DFT results

MnP-type PdGe(010), thickness t = 3.6 Å; r2SCAN meta-GGA; γ$_{surf}$: 1.0 J m-2
hexagonal Li$_3$Ag(0001) (space group P6$_3$/mmc, No. 194), thickness t = 7.0 Å; DFT (PBEsol); γ$_{surf}$: 0.7 J m-2